Simulation summary

We ran rigid-ion Morse (force field) on a CaO6SrTi2(100) slab [I-42m, #121] (8.1 Å thick film) and found that its E_surf is 1.56 J/m^2.